r2SCAN + T-matrix and Boltzmann transport predicts that the Cu interstitial (Cu_i) in monoclinic gallium(III) oxide (q = +1, defect density 1×10²⁰ cm⁻³, without phonon-carrier scattering) (remark: this method missed its lab check on dopants that give free carriers; the defect's scattering is probably a little low) has a mean inverse phonon lifetime at 1.5 THz from defect-induced force-constant changes alone of 1.4 ns⁻¹, a mean inverse phonon lifetime at 2 THz from defect-induced force-constant changes alone of 5.1 ns⁻¹, a mean inverse phonon lifetime at 3 THz from defect-induced force-constant changes alone of 57 ns⁻¹, a mean inverse phonon lifetime at 4 THz from defect-induced force-constant changes alone of 67 ns⁻¹ and a mean inverse phonon lifetime at 6 THz from defect-induced force-constant changes alone of 80 ns⁻¹.
PBEsol (partly with r2SCAN force constants) + T-matrix and Boltzmann transport predicts that a Sb substitutional on C (Sb_C) in 3C-silicon carbide (F-43m) (q = +1, defect density 1×10²⁰ cm⁻³, without phonon-carrier scattering) (remark: the same calculation in r2SCAN missed its lab check on dopants that give free carriers; the defect's scattering is probably a little low) has a mean inverse phonon lifetime at 2 THz from defect-induced force-constant changes alone of 0.097 ns⁻¹, a mean inverse phonon lifetime at 3 THz from defect-induced force-constant changes alone of 0.58 ns⁻¹, a mean inverse phonon lifetime at 4 THz from defect-induced force-constant changes alone of 2.5 ns⁻¹, a mean inverse phonon lifetime at 6 THz from defect-induced force-constant changes alone of 33 ns⁻¹, a mean inverse phonon lifetime at 8 THz from defect-induced force-constant changes alone of 180 ns⁻¹ and a mean inverse phonon lifetime at 12 THz from defect-induced force-constant changes alone of 80 ns⁻¹.
HSE06 (partly with r2SCAN force constants) + T-matrix and Boltzmann transport predicts that Cr on Mg's site in MgO (Fm-3m) (charge +1, 3 unpaired electrons, no free-carrier scattering, 1e20 defects/cm³) (remark: the same calculation in r2SCAN missed its lab check on dopants that give free carriers; the defect's scattering is probably a little low; leaves out scattering by the defect's spin or reorientation) has a mean inverse phonon lifetime at 2 THz from defect-induced force-constant changes alone of 0.013 ns⁻¹, a mean inverse phonon lifetime at 3 THz from defect-induced force-constant changes alone of 0.068 ns⁻¹, a mean inverse phonon lifetime at 4 THz from defect-induced force-constant changes alone of 0.25 ns⁻¹, a mean inverse phonon lifetime at 6 THz from defect-induced force-constant changes alone of 3.4 ns⁻¹, a mean inverse phonon lifetime at 8 THz from defect-induced force-constant changes alone of 28 ns⁻¹ and a mean inverse phonon lifetime at 12 THz from defect-induced force-constant changes alone of 78 ns⁻¹.
HSE06 (partly with r2SCAN force constants) + T-matrix and Boltzmann transport predicts that a Se substitutional on N (Se_N) in β-silicon nitride (1 × 10²⁰ cm⁻³ defects of charge +1 at the N(2c) site on the C3 axis, excluding scattering by free carriers) (remark: the same calculation in r2SCAN missed its lab check on dopants that give free carriers; the defect's scattering is probably a little low; this method makes the pure crystal's conductivity far too high) has a mean inverse phonon lifetime at 2 THz from defect-induced force-constant changes alone of 0.22 ns⁻¹, a mean inverse phonon lifetime at 3 THz from defect-induced force-constant changes alone of 2.5 ns⁻¹, a mean inverse phonon lifetime at 4 THz from defect-induced force-constant changes alone of 5.1 ns⁻¹, a mean inverse phonon lifetime at 6 THz from defect-induced force-constant changes alone of 130 ns⁻¹, a mean inverse phonon lifetime at 8 THz from defect-induced force-constant changes alone of 120 ns⁻¹ and a mean inverse phonon lifetime at 12 THz from defect-induced force-constant changes alone of 92 ns⁻¹.
PBEsol (partly with r2SCAN force constants) + T-matrix and Boltzmann transport gives a F substitutional on As (F_As) in zincblende gallium arsenide (neutral, off-site F, vacancy–interstitial-like, defect concentration 1×10²⁰ cm⁻³) (remark: the same calculation in r2SCAN missed its lab check) a mean inverse phonon lifetime at 0.5 THz from defect-induced force-constant changes alone of 0.16 ns⁻¹, a mean inverse phonon lifetime at 1 THz from defect-induced force-constant changes alone of 4.4 ns⁻¹, a mean inverse phonon lifetime at 1.5 THz from defect-induced force-constant changes alone of 94 ns⁻¹, a mean inverse phonon lifetime at 2 THz from defect-induced force-constant changes alone of 66 ns⁻¹, a mean inverse phonon lifetime at 3 THz from defect-induced force-constant changes alone of 62 ns⁻¹ and a mean inverse phonon lifetime at 4 THz from defect-induced force-constant changes alone of 87 ns⁻¹.
PBEsol (partly with r2SCAN force constants) + T-matrix and Boltzmann transport predicts that Co on Si's site in diamond cubic Si (Fd-3m) (charge +1, no free-carrier scattering, 1e20 defects/cm³) (remark: the same calculation in r2SCAN missed its lab check on dopants that give free carriers; from a small supercell, whose images affect the defect strongly; sensitive to a small gap between the defect's levels) has a mean inverse phonon lifetime at 1 THz from defect-induced force-constant changes alone of 0.19 ns⁻¹, a mean inverse phonon lifetime at 1.5 THz from defect-induced force-constant changes alone of 1.0 ns⁻¹, a mean inverse phonon lifetime at 2 THz from defect-induced force-constant changes alone of 3.3 ns⁻¹, a mean inverse phonon lifetime at 3 THz from defect-induced force-constant changes alone of 48 ns⁻¹, a mean inverse phonon lifetime at 4 THz from defect-induced force-constant changes alone of 92 ns⁻¹ and a mean inverse phonon lifetime at 6 THz from defect-induced force-constant changes alone of 97 ns⁻¹.
r2SCAN + T-matrix and Boltzmann transport predicts that a B substitutional on P (B_P) in zincblende indium phosphide (q = -2, defect density 1×10²⁰ cm⁻³, without phonon-carrier scattering) (remark: this method missed its lab check on dopants that give free carriers; the defect's scattering is probably a little low) has a mean inverse phonon lifetime at 0.5 THz from defect-induced force-constant changes alone of 0.0047 ns⁻¹, a mean inverse phonon lifetime at 1 THz from defect-induced force-constant changes alone of 0.17 ns⁻¹, a mean inverse phonon lifetime at 1.5 THz from defect-induced force-constant changes alone of 6.6 ns⁻¹, a mean inverse phonon lifetime at 2 THz from defect-induced force-constant changes alone of 41 ns⁻¹ and a mean inverse phonon lifetime at 3 THz from defect-induced force-constant changes alone of 32 ns⁻¹.
r2SCAN + T-matrix and Boltzmann transport gives a N substitutional on O (N_O) in monoclinic hafnia (P21/c) (3-fold O site, q = -1, 1e20 cm⁻³ defects, no phonon-carrier scattering) (remark: this method missed its lab check on dopants that give free carriers; the defect's scattering is probably a little low; the host's anharmonic force constants fit less well than usual) a mean inverse phonon lifetime at 1.5 THz from defect-induced force-constant changes alone of 0.21 ns⁻¹, a mean inverse phonon lifetime at 2 THz from defect-induced force-constant changes alone of 0.84 ns⁻¹, a mean inverse phonon lifetime at 3 THz from defect-induced force-constant changes alone of 10 ns⁻¹, a mean inverse phonon lifetime at 4 THz from defect-induced force-constant changes alone of 15 ns⁻¹, a mean inverse phonon lifetime at 6 THz from defect-induced force-constant changes alone of 14 ns⁻¹ and a mean inverse phonon lifetime at 8 THz from defect-induced force-constant changes alone of 21 ns⁻¹.
r2SCAN + T-matrix and Boltzmann transport predicts that the Mg interstitial (Mg_i) in cubic boron nitride (q = +2, defect density 1×10²⁰ cm⁻³, without phonon-carrier scattering) (remark: this method missed its lab check on dopants that give free carriers; the defect's scattering is probably a little low) has a mean inverse phonon lifetime at 3 THz from defect-induced force-constant changes alone of 0.94 ns⁻¹, a mean inverse phonon lifetime at 4 THz from defect-induced force-constant changes alone of 3.2 ns⁻¹, a mean inverse phonon lifetime at 6 THz from defect-induced force-constant changes alone of 21 ns⁻¹, a mean inverse phonon lifetime at 8 THz from defect-induced force-constant changes alone of 95 ns⁻¹, a mean inverse phonon lifetime at 12 THz from defect-induced force-constant changes alone of 410 ns⁻¹ and a mean inverse phonon lifetime at 16 THz from defect-induced force-constant changes alone of 170 ns⁻¹.
r2SCAN + T-matrix and Boltzmann transport predicts that a substitutional Te dopant (Te_C) in cubic diamond (carbon) (1×10²⁰ defects per cm³ in the -1 charge state, 1 unpaired spin each, Te displaced from the lattice site, without phonon-carrier scattering) (remark: this method missed its lab check on dopants that give free carriers; leaves out scattering by the defect's spin or reorientation) has a mean inverse phonon lifetime at 4 THz from defect-induced force-constant changes alone of 0.43 ns⁻¹, a mean inverse phonon lifetime at 6 THz from defect-induced force-constant changes alone of 2.5 ns⁻¹, a mean inverse phonon lifetime at 8 THz from defect-induced force-constant changes alone of 11 ns⁻¹, a mean inverse phonon lifetime at 12 THz from defect-induced force-constant changes alone of 190 ns⁻¹, a mean inverse phonon lifetime at 16 THz from defect-induced force-constant changes alone of 180 ns⁻¹ and a mean inverse phonon lifetime at 24 THz from defect-induced force-constant changes alone of 180 ns⁻¹.
HSE06 (partly with r2SCAN force constants) + T-matrix and Boltzmann transport gives a substitutional Ti dopant (Ti_Ge) in diamond-cubic germanium (neutral charge state, defect density 1×10²⁰ cm⁻³) (remark: the same calculation in r2SCAN missed its lab check; from a small supercell, whose images affect the defect strongly) a mean inverse phonon lifetime at 0.5 THz from defect-induced force-constant changes alone of 0.12 ns⁻¹, a mean inverse phonon lifetime at 1 THz from defect-induced force-constant changes alone of 2.3 ns⁻¹, a mean inverse phonon lifetime at 1.5 THz from defect-induced force-constant changes alone of 23 ns⁻¹, a mean inverse phonon lifetime at 2 THz from defect-induced force-constant changes alone of 170 ns⁻¹, a mean inverse phonon lifetime at 3 THz from defect-induced force-constant changes alone of 70 ns⁻¹ and a mean inverse phonon lifetime at 4 THz from defect-induced force-constant changes alone of 15 ns⁻¹.
HSE06 (partly with r2SCAN force constants) + T-matrix and Boltzmann transport gives a C substitutional on As (C_As) in zincblende aluminum arsenide (q = -1, defect density 1×10²⁰ cm⁻³, without phonon-carrier scattering) (remark: the same calculation in r2SCAN missed its lab check on dopants that give free carriers; the defect's scattering is probably a little low) a mean inverse phonon lifetime at 0.5 THz from defect-induced force-constant changes alone of 0.0034 ns⁻¹, a mean inverse phonon lifetime at 1 THz from defect-induced force-constant changes alone of 0.079 ns⁻¹, a mean inverse phonon lifetime at 1.5 THz from defect-induced force-constant changes alone of 0.66 ns⁻¹, a mean inverse phonon lifetime at 2 THz from defect-induced force-constant changes alone of 3.4 ns⁻¹, a mean inverse phonon lifetime at 3 THz from defect-induced force-constant changes alone of 41 ns⁻¹ and a mean inverse phonon lifetime at 4 THz from defect-induced force-constant changes alone of 88 ns⁻¹.
r2SCAN + T-matrix and Boltzmann transport gives the H interstitial (H_i) in wurtzite gallium nitride (q = -1, defect density 1×10²⁰ cm⁻³, without phonon-carrier scattering) (remark: this method missed its lab check on dopants that give free carriers; the defect's scattering is probably a little low) a mean inverse phonon lifetime at 1 THz from defect-induced force-constant changes alone of 0.062 ns⁻¹, a mean inverse phonon lifetime at 1.5 THz from defect-induced force-constant changes alone of 0.31 ns⁻¹, a mean inverse phonon lifetime at 2 THz from defect-induced force-constant changes alone of 1.0 ns⁻¹, a mean inverse phonon lifetime at 3 THz from defect-induced force-constant changes alone of 7.3 ns⁻¹, a mean inverse phonon lifetime at 4 THz from defect-induced force-constant changes alone of 56 ns⁻¹ and a mean inverse phonon lifetime at 6 THz from defect-induced force-constant changes alone of 29 ns⁻¹.
r2SCAN + T-matrix and Boltzmann transport predicts that a B substitutional on Al (B_Al) in cubic aluminum antimonide (neutral charge state, defect density 1×10²⁰ cm⁻³) (remark: this method missed its lab check) has a mean inverse phonon lifetime at 0.5 THz from defect-induced force-constant changes alone of 0.019 ns⁻¹, a mean inverse phonon lifetime at 1 THz from defect-induced force-constant changes alone of 0.41 ns⁻¹, a mean inverse phonon lifetime at 1.5 THz from defect-induced force-constant changes alone of 5.4 ns⁻¹, a mean inverse phonon lifetime at 2 THz from defect-induced force-constant changes alone of 30 ns⁻¹ and a mean inverse phonon lifetime at 3 THz from defect-induced force-constant changes alone of 83 ns⁻¹.
HSE06 (partly with r2SCAN force constants) + T-matrix and Boltzmann transport gives a H substitutional on P (H_P) in cubic aluminum phosphide (off-centre H configuration, q = +2, n_def = 1 × 10^20 cm^-3, phonon–electron scattering omitted) (remark: the same calculation in r2SCAN missed its lab check on dopants that give free carriers; the defect's scattering is probably a little low) a mean inverse phonon lifetime at 1 THz from defect-induced force-constant changes alone of 0.51 ns⁻¹, a mean inverse phonon lifetime at 1.5 THz from defect-induced force-constant changes alone of 3.3 ns⁻¹, a mean inverse phonon lifetime at 2 THz from defect-induced force-constant changes alone of 16 ns⁻¹, a mean inverse phonon lifetime at 3 THz from defect-induced force-constant changes alone of 200 ns⁻¹, a mean inverse phonon lifetime at 4 THz from defect-induced force-constant changes alone of 130 ns⁻¹ and a mean inverse phonon lifetime at 6 THz from defect-induced force-constant changes alone of 86 ns⁻¹.
HSE06 (partly with r2SCAN force constants) + T-matrix and Boltzmann transport gives a P substitutional on O (P_O) in rhombohedral indium gallium zinc oxide (R3m) (ordered configuration, Ga3Zn1-coordinated O site, defect charge +1, P displaced off-site on relaxation, 1×10²⁰ defects per cm³, scattering by free carriers not included) (remark: the same calculation in r2SCAN missed its lab check on dopants that give free carriers; the defect's scattering is probably a little low; the real, disordered material conducts heat much less well) a mean inverse phonon lifetime at 0.5 THz from defect-induced force-constant changes alone of 0.047 ns⁻¹, a mean inverse phonon lifetime at 1 THz from defect-induced force-constant changes alone of 0.95 ns⁻¹, a mean inverse phonon lifetime at 1.5 THz from defect-induced force-constant changes alone of 7.7 ns⁻¹, a mean inverse phonon lifetime at 2 THz from defect-induced force-constant changes alone of 57 ns⁻¹, a mean inverse phonon lifetime at 3 THz from defect-induced force-constant changes alone of 76 ns⁻¹ and a mean inverse phonon lifetime at 4 THz from defect-induced force-constant changes alone of 120 ns⁻¹.
PBEsol (partly with r2SCAN force constants) + T-matrix and Boltzmann transport gives a Si substitutional on Zn (Si_Zn) in wurtzite zinc oxide (P63mc) (q = +2, defect density 1×10²⁰ cm⁻³, without phonon-carrier scattering) (remark: the same calculation in r2SCAN missed its lab check on dopants that give free carriers; the defect's scattering is probably a little low; the longest shear waves are probably too slow) a mean inverse phonon lifetime at 0.5 THz from defect-induced force-constant changes alone of 0.019 ns⁻¹ and a mean inverse phonon lifetime at 1 THz from defect-induced force-constant changes alone of 0.33 ns⁻¹.
HSE06 (partly with r2SCAN force constants) + T-matrix and Boltzmann transport gives an Al substitutional on B (Al_B) in cubic boron arsenide (F-43m) (neutral charge state, defect density 1×10²⁰ cm⁻³) (remark: the same calculation in r2SCAN missed its lab check) a mean inverse phonon lifetime at 1.5 THz from defect-induced force-constant changes alone of 0.15 ns⁻¹, a mean inverse phonon lifetime at 2 THz from defect-induced force-constant changes alone of 0.53 ns⁻¹, a mean inverse phonon lifetime at 3 THz from defect-induced force-constant changes alone of 4.0 ns⁻¹, a mean inverse phonon lifetime at 4 THz from defect-induced force-constant changes alone of 47 ns⁻¹, a mean inverse phonon lifetime at 6 THz from defect-induced force-constant changes alone of 62 ns⁻¹ and a mean inverse phonon lifetime at 8 THz from defect-induced force-constant changes alone of 28 ns⁻¹.
PBEsol (partly with r2SCAN force constants) + T-matrix and Boltzmann transport predicts that a Ni substitutional on Si (Ni_Si) in zincblende Ge0.5Si0.5 (ordered model, charge q = 0, n_def = 1×10²⁰ cm⁻³) (remark: the same calculation in r2SCAN missed its lab check; rough, as its electronic state depends on the k-points; the real, disordered material conducts heat much less well; the force constants are rough; sensitive to a small gap between the defect's levels) has a mean inverse phonon lifetime at 0.5 THz from defect-induced force-constant changes alone of 1.5 ns⁻¹, a mean inverse phonon lifetime at 1 THz from defect-induced force-constant changes alone of 380 ns⁻¹, a mean inverse phonon lifetime at 1.5 THz from defect-induced force-constant changes alone of 220 ns⁻¹, a mean inverse phonon lifetime at 2 THz from defect-induced force-constant changes alone of 54 ns⁻¹, a mean inverse phonon lifetime at 3 THz from defect-induced force-constant changes alone of 91 ns⁻¹ and a mean inverse phonon lifetime at 4 THz from defect-induced force-constant changes alone of 86 ns⁻¹.
r2SCAN + T-matrix and Boltzmann transport predicts that Zr on Sn's site in rutile SnO2 (P42/mnm) (neutral, 1e20 defects/cm³) (remark: this method missed its lab check) has a mean inverse phonon lifetime at 1.5 THz from defect-induced force-constant changes alone of 0.25 ns⁻¹, a mean inverse phonon lifetime at 2 THz from defect-induced force-constant changes alone of 2.3 ns⁻¹, a mean inverse phonon lifetime at 3 THz from defect-induced force-constant changes alone of 36 ns⁻¹, a mean inverse phonon lifetime at 4 THz from defect-induced force-constant changes alone of 24 ns⁻¹, a mean inverse phonon lifetime at 6 THz from defect-induced force-constant changes alone of 11 ns⁻¹ and a mean inverse phonon lifetime at 8 THz from defect-induced force-constant changes alone of 21 ns⁻¹.
r2SCAN + T-matrix and Boltzmann transport gives Cl on O's site in wurtzite BeO (P63mc) (charge +1, no free-carrier scattering, 1e20 defects/cm³) (remark: this method missed its lab check on dopants that give free carriers; the defect's scattering is probably a little low) a mean inverse phonon lifetime at 3 THz from defect-induced force-constant changes alone of 0.15 ns⁻¹, a mean inverse phonon lifetime at 4 THz from defect-induced force-constant changes alone of 0.54 ns⁻¹, a mean inverse phonon lifetime at 6 THz from defect-induced force-constant changes alone of 3.5 ns⁻¹, a mean inverse phonon lifetime at 8 THz from defect-induced force-constant changes alone of 21 ns⁻¹, a mean inverse phonon lifetime at 12 THz from defect-induced force-constant changes alone of 62 ns⁻¹ and a mean inverse phonon lifetime at 16 THz from defect-induced force-constant changes alone of 66 ns⁻¹.
PBEsol (partly with r2SCAN force constants) + T-matrix and Boltzmann transport predicts that a W substitutional on B (W_B) in zincblende boron phosphide (q = -1, defect density 1×10²⁰ cm⁻³, without phonon-carrier scattering) (remark: the same calculation in r2SCAN missed its lab check on dopants that give free carriers; from a small supercell, whose images affect the defect strongly) has a mean inverse phonon lifetime at 1.5 THz from defect-induced force-constant changes alone of 0.12 ns⁻¹, a mean inverse phonon lifetime at 2 THz from defect-induced force-constant changes alone of 0.38 ns⁻¹, a mean inverse phonon lifetime at 3 THz from defect-induced force-constant changes alone of 2.0 ns⁻¹, a mean inverse phonon lifetime at 4 THz from defect-induced force-constant changes alone of 7.4 ns⁻¹, a mean inverse phonon lifetime at 6 THz from defect-induced force-constant changes alone of 220 ns⁻¹ and a mean inverse phonon lifetime at 8 THz from defect-induced force-constant changes alone of 170 ns⁻¹.
r2SCAN + T-matrix and Boltzmann transport gives Cr on In's site in bixbyite In2O3 (Ia-3) (C2-symmetric In site, charge +1, 2 unpaired electrons, no free-carrier scattering, 1e20 defects/cm³) (remark: this method missed its lab check on dopants that give free carriers; the defect's scattering is probably a little low; leaves out scattering by the defect's spin or reorientation) a mean inverse phonon lifetime at 0.5 THz from defect-induced force-constant changes alone of 0.0078 ns⁻¹, a mean inverse phonon lifetime at 1 THz from defect-induced force-constant changes alone of 0.15 ns⁻¹, a mean inverse phonon lifetime at 1.5 THz from defect-induced force-constant changes alone of 0.90 ns⁻¹, a mean inverse phonon lifetime at 2 THz from defect-induced force-constant changes alone of 3.6 ns⁻¹, a mean inverse phonon lifetime at 3 THz from defect-induced force-constant changes alone of 25 ns⁻¹ and a mean inverse phonon lifetime at 4 THz from defect-induced force-constant changes alone of 39 ns⁻¹.
PBEsol (partly with r2SCAN force constants) + T-matrix and Boltzmann transport gives In on Al's site in wurtzite AlN (P63mc) (neutral, 1e20 defects/cm³) (remark: the same calculation in r2SCAN missed its lab check) a mean inverse phonon lifetime at 2 THz from defect-induced force-constant changes alone of 0.085 ns⁻¹, a mean inverse phonon lifetime at 3 THz from defect-induced force-constant changes alone of 0.56 ns⁻¹, a mean inverse phonon lifetime at 4 THz from defect-induced force-constant changes alone of 2.5 ns⁻¹, a mean inverse phonon lifetime at 6 THz from defect-induced force-constant changes alone of 55 ns⁻¹, a mean inverse phonon lifetime at 8 THz from defect-induced force-constant changes alone of 49 ns⁻¹ and a mean inverse phonon lifetime at 12 THz from defect-induced force-constant changes alone of 17 ns⁻¹.